amorphous SiO2 surface bearing 4.1 OH groups per nm², MoO2Cl2 adsorbed on a full inhibitor layer of 1,3-diisopropylimidazol-2-ylidene (bound by IiPr + H* → C9H17N2*; 0.7 per nm²), 1.45 nm² supercell
functional: transition-state theory on ωB97M-V//r2SCAN+rVV10
remark: not checked against measurements; one patch of a glass that a learned potential made; the slab has a lower form; with estimated vibrations
activation energy of non-dissociative desorption at 400 °C (Arrhenius): 1.59 eV
log10 of the molecular desorption rate constant in s⁻¹ at 250 °C: 2.0
log10 of the molecular desorption rate constant in s⁻¹ at 400 °C: 5.4
log10 of the molecular desorption rate constant in s⁻¹ at 550 °C: 7.6